With CAM-B3LYP, we obtain for AlGa<sub>2</sub>InSb<sub>4</sub> [P-42m] a theoretical band gap of 2.86 eV.
With LDA, we obtain for orthorhombic BaSi2 [Pnma] (+1% uniaxial strain along [001]) a theoretical band gap of 0.81 eV. Experiment gives unstrained BaSi2 (orthorhombic, BaSi2 type, Pnma) a band gap of 1.3 eV (300 K, indirect; one of two listed values).
Calculations on Li<sub>6</sub>S<sub>2</sub>Se [I4/mmm] with PET-OMat-S (machine-learned potential) yield a lowest optical phonon at the zone centre (negative if imaginary) of 115.3 cm⁻¹.
Calculations on NiSnSb [F-43m] with N12 yield a density of states within about 0.2 eV of the Fermi level of 0.606 states/eV per atom and a mean Fermi velocity of 6.954 10⁵ m/s.